Simulation summary

Q: What does PET-MAD-S 1.6+D3(BJ) (machine-learned potential) give for SnZnSe2 (P3m1)?
A: The B<sub>0</sub> is 28 GPa.

Q: What does PBEsol give for lithium cyanide (LiCN) (Pmmn, no. 59)?
A: The B<sub>0</sub> is 33 GPa.

Task: estimate the HSE06 result for Cs2KMoBr6 (Fm-3m).
Answer: B<sub>0</sub> 15 GPa

Q: What does EAM (force field) give for TiMo<sub>7</sub> (Cmmm, no. 65)?
A: The B<sub>0</sub> is 234 GPa.

Q: What does r2SCAN give for HfFeRhAl (F-43m, no. 216)?
A: The B<sub>0</sub> is 203 GPa.

Q: What does r2SCAN give for GdAu<sub>2</sub>Mg (Fm-3m, no. 225) (keeping the GdAu<sub>2</sub>Li lattice)?
A: The B<sub>0</sub> is 99 GPa.

Q: What does PBEsol give for In2AlF6 (C2/m)?
A: The B<sub>0</sub> is 53 GPa.

Q: What does PBEsol give for Ag<sub>2</sub>CuS<sub>2</sub> (P2<sub>1</sub>/c, no. 14)?
A: The B<sub>0</sub> is 73 GPa.